We ran DFT (r2SCAN) on Er$_{3}$NiPd (R3) and found that its energy of formation is -0.6 eV per atom.
We ran DFT (r2SCAN) on Cu$_{4}$Mg$_{7}$InAl$_{4}$Se$_{16}$ (P$\bar{4}$) and found that its net moment is 0.0 μB per atom.
We ran hybrid DFT (HSE06) on Ge$_{2}$WO$_{2}$F$_{6}$ (Pc) and found that its calculated least direct gap is 4.22 eV and its calculated band gap with spin-orbit coupling is 4.17 eV.
We ran rev-vdW-DF2 on SrSmGaO$_{4}$ (Pna2$_{1}$) (remark: 4f moments left out) and found that its net moment is 0.0 μB per atom.
When SrLa2BeN3 (P4/mmm) is calculated with DFT (PBEsol), the shear modulus is 52 GPa and the Young's modulus is 133 GPa.
We ran DFT (r2SCAN) on Cu$_{3}$VSe$_{4}$ (Pmn2$_{1}$) and found that its density is 5.49 g/cm³, its energy above competing phases is 89 meV/atom and its cohesive energy is 3.80 eV/atom.
When Na$_{7}$Ga$_{9}$S$_{16}$ (P1) (start: r²SCAN) is calculated with G0W0@r²SCAN, the least direct gap by G0W0 from r2SCAN is 4.34 eV and the excess of the least direct gap over the band gap by G0W0 from r2SCAN is 0.59 eV.
When AgNiVO$_{4}$ (P4$_{1}$22) is calculated with hybrid DFT (HSE06), the calculated band gap is 2.8 eV.